DFT results

crystal, symmetry, method, remark, mixing energy relative to Ge and C in the Fd3̄m structure [meV/atom]
GeC3, P-4m2, PBE, doubtful: the cell and its end members may not have kept one structure, 830.2